{"formula": "Be3ZnSe4", "sg": "P-43m", "xc": "PBEsol on HSE06 bands + SOC", "mean mobility of electrons over crystal directions at 300 K [cm²/(V s)]": 191.9, "orientation-averaged mobility of holes at 300 K [cm²/(V s)]": 113.5}
{"formula": "B3N2As", "sg": "I-4m2", "case": "-3.6% uniaxial strain along [001]", "xc": "PBEsol on HSE06 bands + SOC", "mean mobility of electrons over crystal directions at 300 K [cm²/(V s)]": 594.6, "electron mobility along the stress direction at 300 K [cm²/(V s)]": 129.7, "mean electron mobility transverse to the applied stress at 300 K [cm²/(V s)]": 827.1, "orientation-averaged mobility of holes at 300 K [cm²/(V s)]": 469.9, "hole mobility parallel to the applied stress at 300 K [cm²/(V s)]": 294.6, "mean hole mobility transverse to the applied stress at 300 K [cm²/(V s)]": 557.6}
{"formula": "InGa2AlAs4", "sg": "I-42m", "xc": "PBEsol on HSE06 bands + SOC", "mean mobility of electrons over crystal directions at 300 K [cm²/(V s)]": 6071, "electron mobility perpendicular to the c axis at 300 K [cm²/(V s)]": 6048, "electron mobility μ_e in the c direction at 300 K [cm²/(V s)]": 6118, "orientation-averaged mobility of holes at 300 K [cm²/(V s)]": 270.7, "hole mobility in the ab plane at 300 K [cm²/(V s)]": 270.0, "μ_h (∥ c, 300 K) [cm²/(V s)]": 272.0}
{"formula": "wurtsalt ZnZrN2", "xc": "PBEsol on HSE06 bands + SOC", "mean mobility of electrons over crystal directions at 300 K [cm²/(V s)]": 12.38, "electron mobility perpendicular to the c axis at 300 K [cm²/(V s)]": 17.70, "electron mobility μ_e in the c direction at 300 K [cm²/(V s)]": 1.748, "orientation-averaged mobility of holes at 300 K [cm²/(V s)]": 109.4, "hole mobility in the ab plane at 300 K [cm²/(V s)]": 137.4, "μ_h (∥ c, 300 K) [cm²/(V s)]": 53.37}
{"formula": "TiSi3C4", "sg": "R3m", "xc": "PBEsol on HSE06 bands + SOC", "mean mobility of electrons over crystal directions at 300 K [cm²/(V s)]": 123.7, "electron mobility perpendicular to the c axis at 300 K [cm²/(V s)]": 166.6, "electron mobility μ_e in the c direction at 300 K [cm²/(V s)]": 37.81, "orientation-averaged mobility of holes at 300 K [cm²/(V s)]": 82.84, "hole mobility in the ab plane at 300 K [cm²/(V s)]": 112.9, "μ_h (∥ c, 300 K) [cm²/(V s)]": 22.68}
{"formula": "SrZrO2Te", "sg": "P4mm", "xc": "PBEsol on HSE06 bands + SOC", "mean mobility of electrons over crystal directions at 300 K [cm²/(V s)]": 50.06, "electron mobility perpendicular to the c axis at 300 K [cm²/(V s)]": 13.71, "electron mobility μ_e in the c direction at 300 K [cm²/(V s)]": 122.8, "orientation-averaged mobility of holes at 300 K [cm²/(V s)]": 19.75, "hole mobility in the ab plane at 300 K [cm²/(V s)]": 29.59, "μ_h (∥ c, 300 K) [cm²/(V s)]": 0.070}
{"formula": "AlN", "sg": "Fm-3m", "case": "+2.4% shear strain between [110] and [001]", "lab value": "unstrained AlN (P63mc): electron mobility 426 cm²/(V s); unstrained AlN (wurtzite, P63mc): hole mobility 14 cm²/(V s) (300 K, intrinsic)", "xc": "PBEsol on HSE06 bands + SOC", "mean mobility of electrons over crystal directions at 300 K [cm²/(V s)]": 615.7, "orientation-averaged mobility of holes at 300 K [cm²/(V s)]": 161.8}
{"formula": "InAl2Sb3", "sg": "I-4m2", "xc": "PBEsol on HSE06 bands + SOC", "mean mobility of electrons over crystal directions at 300 K [cm²/(V s)]": 4228, "electron mobility perpendicular to the c axis at 300 K [cm²/(V s)]": 4287, "electron mobility μ_e in the c direction at 300 K [cm²/(V s)]": 4110, "orientation-averaged mobility of holes at 300 K [cm²/(V s)]": 544.3, "hole mobility in the ab plane at 300 K [cm²/(V s)]": 577.6, "μ_h (∥ c, 300 K) [cm²/(V s)]": 477.6}
{"formula": "B2PSb", "sg": "R3m", "case": "+3% biaxial strain in the (11-20) plane", "xc": "PBEsol on HSE06 bands + SOC", "mean mobility of electrons over crystal directions at 300 K [cm²/(V s)]": 645.5, "average electron mobility in the strained plane at 300 K [cm²/(V s)]": 711.0, "electron mobility perpendicular to the strained plane at 300 K [cm²/(V s)]": 514.5}
{"formula": "AlBN2", "sg": "Cm", "case": "-0.5% biaxial strain in the (100) plane", "xc": "PBEsol on HSE06 bands + SOC", "mean mobility of electrons over crystal directions at 300 K [cm²/(V s)]": 137.8, "average electron mobility in the strained plane at 300 K [cm²/(V s)]": 143.8, "electron mobility perpendicular to the strained plane at 300 K [cm²/(V s)]": 125.7}
{"formula": "CsScSe2", "sg": "R3m", "xc": "PBEsol on HSE06 bands + SOC", "mean mobility of electrons over crystal directions at 300 K [cm²/(V s)]": 28.57, "electron mobility perpendicular to the c axis at 300 K [cm²/(V s)]": 33.38, "electron mobility μ_e in the c direction at 300 K [cm²/(V s)]": 18.97, "orientation-averaged mobility of holes at 300 K [cm²/(V s)]": 23.48, "hole mobility in the ab plane at 300 K [cm²/(V s)]": 35.16, "μ_h (∥ c, 300 K) [cm²/(V s)]": 0.101}
{"formula": "SnSi5", "sg": "I-4m2", "case": "+3% uniaxial strain along [001]", "xc": "PBEsol on HSE06 bands + SOC", "remark": "doubtful", "mean mobility of electrons over crystal directions at 300 K [cm²/(V s)]": 1275, "electron mobility along the stress direction at 300 K [cm²/(V s)]": 1743, "mean electron mobility transverse to the applied stress at 300 K [cm²/(V s)]": 1041, "hole mobility parallel to the applied stress at 300 K [cm²/(V s)]": 4210}